First-principles data

* amorphous InGaZnO_x (In/Ga/Zn molar ratio 2/2/1), O atom (bonded to 1 In, 1 Ga and 1 Zn; to 1 In and 2 Ga without the defect; 3.69 Å from the defect) at interstitial H (charge +1; as a hydroxyl; nearest metals In at 2.7 Å, Zn at 2.9 Å, In at 3.0 Å, Zn at 3.0 Å and In at 3.0 Å): r²SCAN (remark: not checked against measurements; a learned potential made the glass; includes a lasting rearrangement of the glass; without the cell's charged background, about 0.2 eV higher per unit of positive charge; with the core hole its sign may differ) initial-state O 1s binding-energy shift (relative to its element's mean in the defect-free film) -0.06 eV, initial-state O 1s binding-energy shift (relative to the same atom without the defect) 0.19 eV
* NH2- and NH-covered beta-phase Si3N4(0001) (6.0 and 6.0 per nm², respectively), W atom (in a molecule with no bond to the surface; bonded to 4 N) of intact adsorbed W(NtBu)2(NMe2)2, coverage 0.67 per nm²: r2SCAN ΔSCF on r2SCAN+rVV10 geometries (remark: its lab check passed, but had no case like this; its calibration, in a metal, may not carry over; less sure for a transition metal in a compound) core-level W 4f7/2 binding energy (from the vacuum level of the adsorbate-free surface, calibrated to one measured line) 37.51 eV
* ZrO2:Sc (Pca2₁, 12.5% cation-site substitution, 3.12% of O sites vacant for charge balance), (001) film at 0% biaxial strain, one quasi-random Zr28Sc4O62 cell: GGA-PBEsol (remark: not checked against measurements) mean static permittivity (at fixed strain) 31.9, static permittivity normal to the film (at fixed strain) 44.4, mean optical permittivity 5.39, static permittivity along the long axis a (at fixed strain) 22.6, static permittivity along b (at fixed strain) 28.7, static permittivity along the polar axis c (at fixed strain) 44.4
* TaN (P-62m), silver at the nitrogen position, rich limits set by the pure elements or spontaneous vacancies, ignoring other compounds: r²SCAN (remark: not checked against measurements; may not be converged with the cell's size) solution energy (Ta-rich, Ag from bulk Ag) 7.99 eV, solution energy (N-rich, Ag from bulk Ag) 10.69 eV